In2TeS in Pmn21 by HSE (remark: doubtful: it includes the strain energy of another functional's geometry) → mixing enthalpy with respect to Pnnm InS and Pnnm InTe 13.82 meV per atom